{"compound": "monoclinic cesium rubidium gold iodide (Cs3Rb3Au4I2)", "space_group": "C2/m, #12", "method": "MS1", "energy of mixing from Cs3Au2I and Rb3Au2I in the Immm structure [meV/atom]": 2.788}